Within r²SCAN+rVV10, the etch step (*O)3Si(CH3) + OH(g) → (*O)3Si(CH2•) + H2O(g) (OH• taking H) on SiO<sub>2</sub>(101) surface in the α-cristobalite phase with a silanol number of 4.9 OH/nm² (single silanols) (A<sub>cell</sub> = 1.63 nm²) (remark: this method missed its lab check on barriers; a barrierless path may exist; semilocal DFT tends to lower or remove radicals' barriers) is found to have a reaction barrier measured from the adsorbed initial state of 0.01 eV, an E<sub>TS</sub> (relative to separated reactants) of -0.56 eV, a reverse barrier from the adsorbed products of 0.81 eV and a max(E<sub>later</sub> − E<sub>earlier</sub>) over all pairs of states on the reaction pathway, desorption included of 0.67 eV.
The reaction F* + H* → HF(g) (recombinative desorption) at neighbouring atoms of two dimers in one row (Ge-F and Ge-H) on otherwise H-covered Ge(001)-2×1 (2.56 nm² cell) was studied in r²SCAN+rVV10 (remark: this method missed its lab check on barriers), where its activation energy E<sub>a</sub> equals 1.88 eV, its reverse barrier from the adsorbed products equals 0.22 eV and its max(E<sub>j</sub> − E<sub>i</sub>) over all states i and later states j of the reaction path, including the desorbed state equals 2.05 eV.